Formula, Symmetry, Case, Theory, Remark, Result
"the aqueous cleavage of the Zn-O bond of Zn(OH)(H2O)2-OZn(OH)(H2O)2 (a cluster model of an oxide of In, Ga, Zn or Sn, such as IGZO or ITO) by two HF", -, "3 further explicit waters, etchant at 1 mol/L, its parts already together, a path on which the metal first binds the new group", r2SCAN-D4/SMD//B3LYP-D4, "this method missed its lab check; the change with temperature is unreliable; the metal has fewer neighbors than in many solids, so may react far more easily than its film; the metal may hold too few waters; ωB97M-V's barriers on metals are below measured ones; forms with a further bridge, which can be much lower, were left out", "log10 of the Eyring rate per bond in s⁻¹ (80 °C, 1 mol/L of preassociated etchant) 8.2"
gas-phase ion-pair formation e⁻ + AlMe2(SiMe3) → AlMe2⁺ + SiMe3⁻ + e⁻, -, -, r2SCAN-D4//ωB97X-D3(BJ), not checked against measurements, thermochemical threshold energy at 0 K 8.27 eV
pristine RuAl(110), -, "Si atom (bonded to 3 H and N) of intact adsorbed SiH3(NEt2), at a coverage of 1.00/nm²", PBEsol ΔSCF on r2SCAN+rVV10 geometries, "not checked against measurements; at best metastable, as a reacted form is lower; the hole is probably overscreened in this small cell; a charge-transfer final state, so the main line may lie higher", "core-level Si 2p3/2 binding-energy shift (relative to Si bonded to 3 H and N in gaseous SiH3(NEt2), after adding the adsorbate-free surface's work function) -0.50 eV"
"Si0.5Ge0.5(100)-(2×1), with one Cl on each dimer atom versus amorphous SiO2 with 4.1 OH per nm²", -, "initial uptake of Ge2H6 with no inhibitor, P_prec = 10 Pa", transition-state theory on ωB97M-V//r2SCAN+rVV10 (no better than guessing on published processes), "r2SCAN+rVV10 missed its lab check on sticking probabilities; first steps on ideal surfaces, not a film's selectivity; one patch of a glass that a learned potential made; the limits are for a further step that takes 1 s or no time; the slab has a lower form; this approach missed its lab check on selectivity; uptake on Cl-terminated SiGe may be too low", lower limit of log10 of the uptake rate on Cl-terminated SiGe over that on SiO2 (400 °C) -4.2; lower limit of log10 of the uptake rate on Cl-terminated SiGe over that on SiO2 (500 °C) -5.3; lower limit of log10 of the uptake rate on Cl-terminated SiGe over that on SiO2 (600 °C) -6.2; upper limit of log10 of the uptake rate on Cl-terminated SiGe over that on SiO2 (400 °C) 0.4; upper limit of log10 of the uptake rate on Cl-terminated SiGe over that on SiO2 (500 °C) 0.4; upper limit of log10 of the uptake rate on Cl-terminated SiGe over that on SiO2 (600 °C) 0.4
gas-phase electron-impact dissociative ionization GaH(NH2) + e⁻ → H⁺ + Ga(NH2) + 2e⁻, -, -, CCSD(T)//ωB97X-D3(BJ), not checked against measurements, thermochemical threshold energy at 0 K 14.88 eV
gas-phase dissociative ionization e⁻ + SiEt → Si + C2H5⁺ + 2 e⁻, -, -, r2SCAN-D4//ωB97X-D3(BJ), not checked against measurements, thermochemical threshold energy at 0 K 10.90 eV
the gas-phase dissociative electron attachment e⁻ + CaCl → Ca + Cl⁻, -, -, B2GP-PLYP-D3(BJ)//ωB97X-D3(BJ), not checked against measurements, thermochemical threshold energy at 0 K 0.61 eV
Al, Fm-3m, Co substituting for Al at the unstable stacking fault for 1/6[11-2] slip on (111), RPBE on r2SCAN geometries, not checked against measurements, "segregation energy (on the site nearest the fault plane, negative if bound) 0.039 eV; segregation energy (on the lowest site near the fault, negative if bound) -0.044 eV"
InHI2 → InI2 + H (gas phase), -, -, PBE0-D3(BJ)//ωB97X-D3(BJ), not checked against measurements, bond dissociation energy at 0 K 2.54 eV
BMe3 adsorbed on α-cristobalite SiO2(101) with 2.4 OSiMe3 and 2.4 OH per nm², -, 0.61 intact molecules per nm², r2SCAN+rVV10, one of several forms of this termination, deformation energy of the surface 0.01 eV; deformation energy of the adsorbate 0.00 eV; interaction energy of the deformed adsorbate and surface -0.44 eV; nonlocal dispersion term of the adsorption energy -0.32 eV
pair of neutral Al and Ge atoms in vacuum, -, "vs. Ecm, classical scattering on the repulsive part of V(r), lowest state found", scalar-relativistic Hartree-Fock, not checked against measurements, momentum-transfer cross section (at 100 eV) 3.14 Å²; momentum-transfer cross section (at 300 eV) 1.81 Å²; momentum-transfer cross section (at 1000 eV) 0.908 Å²; momentum-transfer cross section (at 3000 eV) 0.417 Å²
vacant surface lattice site on (311)-oriented fcc Rh, -, "unreconstructed surface, larger 165-site supercell", RPBE, the same calculation in r2SCAN missed its lab check on pure metals' adatoms, migration barrier (along [0-11]) 1.00 eV; migration barrier (across [0-11]) 1.39 eV